Calculated properties

When barium hexafluorotitanate (Fm-3m) is calculated with r2SCAN meta-GGA, the distance to the next valence band is 0.00 eV.
When ordered Ba1.5Ca1.5MoN4 (P212121) is calculated with r2SCAN meta-GGA, the distance to the next valence band is 0.00 eV.
When CuBSeS (I212121) is calculated with r2SCAN meta-GGA, the distance to the next valence band is 0.09 eV.
We ran r2SCAN+rVV10 on C20H14Te2 (C2/c) and found that its distance to the next valence band is 0.00 eV.
When Ac3MoN5 (I4/mcm) is calculated with r2SCAN meta-GGA, the distance to the next valence band is 0.00 eV.
We ran r2SCAN+rVV10 on C22H36CdN6O10S4 (P-1) and found that its distance to the next valence band is 0.05 eV.
When MgGa2TeSe3 (P1) is calculated with r2SCAN+rVV10, the distance to the next valence band is 0.10 eV.
When C8H14N4O6P2 (P-1) is calculated with r2SCAN+rVV10, the distance to the next valence band is 0.18 eV.
We ran r2SCAN meta-GGA on TlBa2ReO6 (R-3) and found that its distance to the next valence band is 0.89 eV.
We ran r2SCAN meta-GGA on NaAgBi2S4 (I-4m2) and found that its distance to the next valence band is 0.20 eV.
We ran r2SCAN meta-GGA on SrPb2O2Se (P21/m) and found that its distance to the next valence band is 0.00 eV.
When NaBiB2O5 (C2) is calculated with r2SCAN meta-GGA, the distance to the next valence band is 0.08 eV.
When Li2Ba3Cd2As4 (P-3m1) is calculated with r2SCAN+rVV10, the distance to the next valence band is 0.00 eV.
We ran r2SCAN+rVV10 on TlCaSeCl (R3m) and found that its distance to the next valence band is 0.25 eV.
When BaCuScTe2Se (Cmcm) is calculated with r2SCAN+rVV10, the distance to the next valence band is 0.08 eV.
We ran r2SCAN meta-GGA on Li4HoTm3S8 (R-3m) and found that its distance to the next valence band is 0.02 eV.
We ran r2SCAN meta-GGA on silver metaphosphate (Pnma) and found that its distance to the next valence band is 0.37 eV.
We ran r2SCAN meta-GGA on Li2PbP2O7 (R32) and found that its distance to the next valence band is 0.48 eV.
When CuTaSe3 (Pnma) is calculated with r2SCAN meta-GGA, the distance to the next valence band is 0.00 eV.
When P4ON6 (Pc) is calculated with r2SCAN meta-GGA, the distance to the next valence band is 0.00 eV.
When rubidium disulfide (P-62m) is calculated with r2SCAN+rVV10, the distance to the next valence band is 0.00 eV.
We ran r2SCAN+rVV10 on C7H10N2 (P21/c) and found that its distance to the next valence band is 0.00 eV.
We ran r2SCAN+rVV10 on C6H8N2O2 (P-1) and found that its distance to the next valence band is 0.07 eV.
When Rb2Pt3Se4 (Fmmm) is calculated with r2SCAN+rVV10, the distance to the next valence band is 0.42 eV.